Computed values

| compound | case | method | remark | initial-state part of the Ti 2p3/2 shift (relative to Ti bonded to 4 N in gaseous Ti(NMe2)4) [eV] |
|---|---|---|---|---|
| clean GaN(10-10) | Ti atom (bonded to 4 N, and to N of the surface) of intact adsorbed Ti(NMe2)4, coverage 1.01 per nm² | r²SCAN ΔSCF on r²SCAN+rVV10 geometries | not checked against measurements; partly dissociated, with a bond stretched by over 18%; less sure for a transition metal in a compound | 2.40 |